Calculated properties

According to PBEsol, V2CrB6 in P6/mmm has a K$_0$ of 278 GPa.
According to Stillinger-Weber (force field), CdHgZn2Se4 in Pm has a K$_0$ of 60 GPa.